Calculated properties

r2SCAN+rVV10 on rescaled r2SCAN geometries run on Pd2Si in P-62m, He trapped at a vacancy of Pd, the lowest of the inequivalent Pd sites, He next to 5 Si and 12 Pd (remark: not checked against measurements) finished: Eb of interstitial He to the vacancy (no ZPE, Eb > 0 for attraction) = 1.53 eV, He–vacancy binding energy (relative to interstitial He, positive for attraction, with r2SCAN ZPE correction) = 1.53 eV
hybrid DFT (HSE06) run on near-interface Si dangling bond (three N neighbours) with an extra F, Si3N4 on GaN(1-100), distance from interface 1 into the amorphous Si3N4: 4.5 Å (remark: one site in one model; the site was built around H, so may be tight; a lower structure may be missing; not checked against measurements) finished: binding energy of F relative to an interstitial F 4.7 Å into the amorphous Si3N4, EF at the valence-band maximum of GaN (positive = bound) = 2.21 eV, binding energy of F relative to an interstitial F 4.7 Å into the amorphous Si3N4, EF at the GaN midgap (positive = bound) = 2.21 eV, binding energy of F relative to an interstitial F 4.7 Å into the amorphous Si3N4, EF at the conduction-band minimum of GaN (positive = bound) = 2.21 eV
DFT (r2SCAN) run on P-substituted zinc blende AlN (2.08% of anion sites), unstrained Al48PN47 supercell (remark: not checked against measurements) finished: lattice constant a = 4.393 angstrom
r2SCAN+rVV10 run on B monomer on the bare WC(0001) surface with W termination (remark: this method missed its lab check on barriers) finished: lowest-barrier direction's hop activation energy = 0.187 eV